DFT results

* WZ AlAs(10-10) surface: r2SCAN+rVV10 surface energy γ 0.88 J m-2